First-principles data

Compound & Case & Method & Remark & Energy of the substitutional Ag above the most stable state of Ag there [eV] & Energy of the pair of substitutional Ag and a vacancy on Cu sites above the most stable state of Ag there [eV] \\
\hline
Ag interface diffusion at the Cu(111) ∥ TaN(0001) CSL interface (WC-type TaN, Ta termination) & periodic interface cell with 4:3 surface cells, 30° between the lattices, TaN strain -0.6% × -0.6% & RPBE & the same calculation in r2SCAN missed its lab check; an idealized interface & 0.00 & 0.34 \\